First-principles data

Compound & Space group & Functional & Bulk elastic modulus [GPa] \\
\hline
ordered CuIn0.5Ga0.5TeSe & C2 & r²SCAN+rVV10 & 60 \\
C8H22N8NiO10 & P-1 & r²SCAN+rVV10 & 30 \\